Computed values

According to ωB97M-V//r²SCAN+rVV10, the reaction C4H9S* + H2O → BuSH + OH* at a full inhibitor layer of butanethiol (bound by BuSH + OH* → C4H9S* + H2O; 3.3 per nm²) on amorphous HfO2 with 6.7 OH per nm² (1.19 nm² cell) (remark: r2SCAN+rVV10 missed its lab check on layers' densities and losses; from a constrained structure, not a true saddle; one patch of a glass that a learned potential made) has a barrier height measured from the adsorbed state of 0.93 eV and an energy of the transition state with respect to the separated reactants of 0.24 eV.
According to r²SCAN+rVV10, the reaction O-H* + SiCl4 → O-SiCl3* + HCl (first ligand exchange) on amorphous SiO2 with 4.1×10¹⁴ OH/cm² (1.45 nm² surface cell) (remark: this method missed its lab check on barriers; one patch of a glass that a learned potential made) has a ΔE‡ (from the adsorbed state) of 1.12 eV, an ETS − E(separated reactants) of 0.51 eV, an Eb,rev referenced to the adsorbed products of 1.21 eV and a ΔE‡_overall, largest rise from any state to a subsequent one, desorption step included of 1.12 eV.
According to HSE06-D3(BJ)//r²SCAN+rVV10, the reaction Br* + H* → HBr(g) (recombinative desorption) at two bonded surface atoms (Si-Br and Ge-H) on otherwise H-saturated Si(110) (1.25 nm² surface cell) (remark: r2SCAN+rVV10 missed its lab check on barriers) has an activation energy Ea of 2.38 eV, an Eb,rev referenced to the adsorbed products of 0.01 eV and a ΔE‡_overall, largest rise from any state to a subsequent one, desorption step included of 2.77 eV.
According to HSE06-D3(BJ)//r²SCAN+rVV10, the reaction N-H* + W(NtBu)2(NMe2)2 → N-W(NtBu)2(NMe2)* + HNMe2 (first ligand exchange) on β-Si3N4(0001) with 6.0 NH2 and 6.0 NH per nm² (1.50 nm² cell) (remark: r2SCAN+rVV10 missed its lab check on barriers) has a ΔE‡ (from the adsorbed state) of 0.94 eV, an ETS − E(separated reactants) of 0.03 eV, an Eb,rev referenced to the adsorbed products of 0.73 eV and a ΔE‡_overall, largest rise from any state to a subsequent one, desorption step included of 0.94 eV.
At the ωB97M-V//r²SCAN+rVV10 level, the reaction Cl* + SiH3Me → H* + SiH2MeCl (SiH3Me = methylsilane) on dimerized Si(100)-(2×1) surface saturated with one Cl atom per dimer atom (1.18 nm² supercell) (remark: r2SCAN+rVV10 missed its lab check on barriers) shows a barrier height measured from the adsorbed state of 1.55 eV and an energy of the transition state with respect to the separated reactants of 1.33 eV.
At the rev-vdW-DF2//r²SCAN+rVV10 level, the reaction CF3C2H4SH → C3H4F3S* + H* (by C-H scission) on clean (110) facet of W (1.13 nm² supercell) (remark: r2SCAN+rVV10 missed its lab check on barriers) shows a barrier height measured from the adsorbed state of 0.67 eV and an energy of the transition state with respect to the separated reactants of -1.04 eV.
At the ωB97M-V//r²SCAN+rVV10 level, the reaction O-H* + HfCp2Cl2 → O-Hf(C5H5)2Cl* + HCl (HfCp2Cl2 = dichlorobis(cyclopentadienyl)hafnium) on amorphous WO3 with an OH density of 4.1 nm⁻², as a model of native W oxide (1.46 nm² supercell) (remark: r2SCAN+rVV10 missed its lab check on barriers; a lower path may exist; a structure isn't fully relaxed; one patch of a glass that a learned potential made) shows a barrier height measured from the adsorbed state of 0.80 eV and an energy of the transition state with respect to the separated reactants of -0.25 eV.
At the rev-vdW-DF2 on r²SCAN+rVV10 geometries level, the reaction Si-CH3 + HCl → Si-Cl + CH4 of one molecule with one Si-CH3 bond in methyl-terminated OSG (SiCOH) with Me/Si ≈ 0.67 (Si27C18O45H54 cell) (bond with min. ETS among those tested) (remark: barely checked against measurements; the glass is a bond-switching model; probably about 0.2 eV too low, to judge by coupled cluster on molecules) shows a reaction barrier measured from the molecule's most stable state beside the bond of 1.64 eV.
At the r²SCAN+rVV10 level, the reaction O-H* + Si(nBu)(OH)3 → O-Si(nBu)(OH)2* + H2O (Si(nBu)(OH)3 = butyltrihydroxysilane) on amorphous Al2O3 with 7.2 OH per nm² (1.11 nm² cell) (remark: this method missed its lab check on barriers; a lower path may exist; one patch of a glass that a learned potential made; the saddle covers only part of the step; the slab has a lower form) shows a barrier height measured from the adsorbed state of 1.20 eV and an energy of the transition state with respect to the separated reactants of -0.85 eV.
At the rev-vdW-DF2//r²SCAN+rVV10 level, the ligand transfer F* + BCl3 → Cl* + BFCl2, which hands Cl to a top Sc atom (originally bonded to 5 F) on ScF3(100) slab at its fivefold-coordinated site (1.62 nm² surface cell) (remark: r2SCAN+rVV10 missed its lab check on barriers; a higher saddle may lie on the way; a lower path may exist) shows a barrier height measured from the adsorbed state of 0.26 eV and a max_(i<j) (Ej − Ei) along the reaction path, including desorption of 0.98 eV.
At the r²SCAN+rVV10 level, the etch step *InF + HCl(g) → *InF-Cl + H (on 1 O) (HCl splitting its H-Cl bond) on fluorinated bixbyite In2O3(111) surface with 3.4 bridging F/nm² (at a site with one In that starts bonded to O at 2.15, O at 2.16, O at 2.20, O at 2.25, O at 2.27 and F at 2.28 Å, 1.78 nm² cell) (remark: not checked against measurements; no saddle was found) shows a ΔE‡ relative to the initial state of the path of 0.00 eV.